First-principles data

crystal & system & functional & remark & ⁹¹Zr dipolar hyperfine term T (A∥ = a_iso + 2T) [MHz] \\
\hline
monoclinic ZrO₂ & defect pair of a N-on-O substitution and a N-on-O substitution, charge +2, spin 1, on the O site with 3 Zr at a mean 2.09 Å and the O site with 3 Zr at a mean 2.09 Å, about C1 symmetry, nucleus: Zr with 5 O at 2.03 to 2.17 Å and 2 N at 2.23 to 2.38 Å, 2.23 Å from the atom with the most spin & DD-PBE0 on HSE06 geometries & the ground state is unsure; the isotropic part lacks core polarization & -5.06 \\